DFT results

Within r²SCAN ΔSCF, an O atom (neighbours Zn at 1.93 Å (which has 4 O), Zn at 1.97 Å (3 O), In at 2.01 Å (4 O); 2.52 Å from the defect) at an O vacancy holding one H (charge -1; as H on metal; the missing O was bonded to 2 In, 1 Ga and 1 Zn; nearest metals Zn at 1.8 Å, In at 1.8 Å, Ga at 1.9 Å, In at 2.7 Å and Ga at 3.3 Å) in amorphous InGaZnO4 generated with a cooling rate of 270 K/ps (remark: not checked against measurements; a learned potential made the glass; it may ionize in a larger cell; metals trap two of the electrons, and in HSE06 such forms are almost never as stable as charge +1; includes a lasting rearrangement of the glass; without the cell's charged background, about 0.2 eV higher per unit of positive charge) is found to have an O 1s core-level binding energy shift relative to the O average in the defect-free film of -0.46 eV.